{"formula": "TaN", "sg": "P-62m, no. 189", "case": "ε-phase, [2-1-10] tension, all other stress components relaxed", "xc": "RPBE", "true tensile stress at 1% strain [GPa]": 4.11, "true tensile stress at 2.5% strain [GPa]": 10.1, "true tensile stress at 5% strain [GPa]": 19.4, "true tensile stress at 7.5% strain [GPa]": 27.7, "true tensile stress at 10% strain [GPa]": 35.1, "true tensile stress at 12.5% strain [GPa]": 41.4}
{"formula": "Mo", "sg": "Im-3m, no. 229", "case": "ordered alloy with Ta substituting for 1 of 16 Mo atoms, charge-neutral Mo15Ta cell with Pm-3m symmetry, uniaxial tensile loading along [100], all other stress components relaxed to zero", "xc": "PBEsol", "true tensile stress at 13.8% strain [GPa]": 29.8, "true tensile stress at 15% strain [GPa]": 28.7}
{"formula": "HfSi2", "sg": "Cmcm", "case": "C49 structure, axes c < a < b, in tension along [010], other stresses relaxed", "xc": "r²SCAN", "true tensile stress at 15% strain [GPa]": 17.1, "true tensile stress at 17.5% strain [GPa]": 18.3, "true tensile stress at 20% strain [GPa]": 18.7, "true tensile stress at 22.5% strain [GPa]": 18.6, "true tensile stress at 25% strain [GPa]": 18.5, "true tensile stress at 27.5% strain [GPa]": 18.7}
{"formula": "InP", "sg": "F-43m", "case": "ordered alloy with B on 1 of 8 In sites, neutral In7BP8 cell of symmetry F-43m, in tension along [111], other stresses relaxed", "xc": "r²SCAN", "remark": "the structure may change to another form before the highest stress", "true tensile stress at 5.3% strain [GPa]": 2.83, "true tensile stress at 7.8% strain [GPa]": 4.38, "true tensile stress at 10.3% strain [GPa]": 6.22, "true tensile stress at 12.8% strain [GPa]": 7.85, "true tensile stress at 15.3% strain [GPa]": 9.22, "true tensile stress at 17.8% strain [GPa]": 10.3}